Simulation summary

When Si hopping along Si⁴⁺-O-Si⁴⁺ in amorphous SiO2, model B (across 27: Si-O-Si 137°) at +8.0% strain is calculated with PET-MAD (a learned potential), the energy change ΔE of the diffusion jump is 0.0694 eV and the diffusion barrier is 1.30 eV.